formula, functional, remark, result
hcp lutetium(10-10)/rhombohedral RbLaO2(10-14), r²SCAN+rVV10, -, shortest interfacial contact distance 2.09 Å; interface dipole barrier 3.17 eV
titanium aluminide (101)/B-type pentoxide-type tantalum pentoxide (111) stack, r²SCAN+rVV10 with HSE06 band edges, -, barrier height ΦBn 0.53 eV
Fm-3m TiN(100) on P63/mmc V2AlC(0001), r²SCAN+rVV10, -, work of separation 3.08 J/m2; shortest interfacial contact distance 2.08 Å; contact potential difference -2.07 eV
largely disordered MgPt/a-HfO2, r²SCAN, a learned potential made the glass, "Φm,vac (separated metal slab) 3.703 eV; work of separation with slabs frozen at the interface geometry 3.533 J/m2"
cubic iridium(111)/orthorhombic aluminum titanate (010), r²SCAN+rVV10, this method failed a lab check: work of separation, work of separation 1.21 J/m2
amorphous Zr0.8B0.2O1.63N0.18 on monolayer MoS2, dielectric-dependent PBE0, a learned potential made the glass; this method failed its lab check, "computed Eg,ins 4.986 eV"
"zinc telluride/HgMgSe (Hg fraction 0.5625), pseudomorphic on GaSb(001)", HSE06+SOC, -, CBM of the second layer relative to the first layer -1.533 eV; VBM of the first layer relative to the second layer 0.707 eV; computed bandgap of the first layer 1.959 eV; computed bandgap of the second layer 1.133 eV
amorphous Hf0.8Zr0.2O1.22N0.52 on Ge, dielectric-dependent PBE0, a learned potential made the glass; this method failed its lab check, "computed Eg,ins 4.320 eV"
YRh/germanium(001), r²SCAN, -, interfacial energy σ -0.30 J/m2
"F-43m InP(111)A on F-43m AlSb(111)B, fit 3", r²SCAN+rVV10 with HSE06 band edges, not checked against measurements, VBM of the film relative to the substrate -0.60 eV; CBM of the film relative to the substrate -0.77 eV
ruthenium/aluminum arsenide (110), r²SCAN with HSE06 band edges, this method failed a lab check: a barrier's change between two contacts on one III–V crystal; this method failed a lab check: a barrier's change between two nitrides or other such compounds on Si or Ge, barrier height ΦBn 0.56 eV; barrier height ΦBp 1.43 eV
PtIn2/6H-SiC(0001), r²SCAN, -, interfacial energy σ 1.71 J/m2